Crystal & Space group & Case & Functional & Cell volume per atom [Å³ per atom] \\
\hline
CsRbAg2BrCl3 & Cm & - & MS1 & 33.7 \\
Ru4Al3In9 & P1 & - & DFT-PBEsol & 20.7 \\
ordered In₀.₅Ga₀.₅P₀.₅As₀.₅ & Pmm2 & -3.6% uniaxial strain along [001] & DFT-r2SCAN & 23.9 \\
YNi₂SiP & Fmm2 & - & BLYP & 15.3 \\